First-principles data

La4SiO2 [R-3m]; r2SCAN meta-GGA; modulus of rigidity: 18 GPa; modulus of elasticity: 49 GPa
RbY3O5 [Pnma]; r2SCAN meta-GGA; modulus of rigidity: 33 GPa; modulus of elasticity: 86 GPa